Compound; Functional; Result
MoO₃(100) (Pnma)/CaMg₂N₂(0001) (P3̄m1) heterojunction; r²SCAN+rVV10 with HSE06 band edges; "hole barrier from MoO₃ into CaMg₂N₂ -3.17 eV; electron barrier from CaMg₂N₂ into MoO₃ -3.27 eV"
La₂O₃(0001) (P3̄m1)/CuAlO₂(011̄2) (R3̄m) heterojunction; r²SCAN+rVV10 with HSE06 band edges; "hole barrier from La₂O₃ into CuAlO₂ -1.07 eV; electron barrier from CuAlO₂ into La₂O₃ 0.704 eV"
F-43m BeS(110) on Fm-3m KI(110), fit 3; r²SCAN+rVV10 with HSE06 band edges; "hole barrier from BeS into KI -0.0518 eV; electron barrier from KI into BeS -0.684 eV"
CaWO₄(001) (I4₁/a)/WO₃(001) (P4/nmm) heterojunction; r²SCAN+rVV10 with HSE06 band edges; "hole barrier from CaWO₄ into WO₃ -0.800 eV; electron barrier from WO₃ into CaWO₄ 3.12 eV"
LiC(101) (Immm)/AlN(101̄0) (P6₃mc) heterojunction; r²SCAN+rVV10 with HSE06 band edges; "hole barrier from LiC into AlN -0.600 eV; electron barrier from AlN into LiC -1.60 eV"
ScCl₃(0001) (R3̄)/SnSe₂(0001) (P3̄m1) heterojunction; r²SCAN+rVV10 with HSE06 band edges; "hole barrier from ScCl₃ into SnSe₂ -2.54 eV; electron barrier from SnSe₂ into ScCl₃ 1.35 eV"
SrO₂(001) (I4/mmm)/SnO₂(100) (P4₂/mnm) heterojunction; r²SCAN+rVV10 with HSE06 band edges; "hole barrier from SrO₂ into SnO₂ 2.24 eV; electron barrier from SnO₂ into SrO₂ 4.09 eV"
SrMg₂As₂(0001) (P3̄m1)/Cu₂CdSnTe₄(101) (I4̄2m) heterojunction; r²SCAN+rVV10 with HSE06 band edges; "hole barrier from SrMg₂As₂ into Cu₂CdSnTe₄ 0.00936 eV; electron barrier from Cu₂CdSnTe₄ into SrMg₂As₂ 1.36 eV"
AgCuS(010) (Cmcm)/AlInP₂(100) (P4̄m2) [zincblende (110)] heterojunction, fit 3; r²SCAN+rVV10 with HSE06 band edges; "hole barrier from AgCuS into AlInP₂ 0.805 eV; electron barrier from AlInP₂ into AgCuS -0.253 eV"
CdTe(110) (F4̄3m)/AlAs(110) (F4̄3m) heterojunction; r²SCAN+rVV10 with HSE06 band edges; "hole barrier from CdTe into AlAs 0.171 eV; electron barrier from AlAs into CdTe -0.518 eV"
AlInN₂(100) (Pmc2₁) [wurtzite (11-20)]/AgCl(100) (Fm3̄m) heterojunction; r²SCAN+rVV10 with HSE06 band edges; "hole barrier from AlInN₂ into AgCl -0.733 eV; electron barrier from AgCl into AlInN₂ -0.577 eV"
ZnSe(110) (F4̄3m)/K₂O(111) (Fm3̄m) heterojunction; r²SCAN+rVV10 with HSE06 band edges; "hole barrier from ZnSe into K₂O -2.08 eV; electron barrier from K₂O into ZnSe -2.95 eV"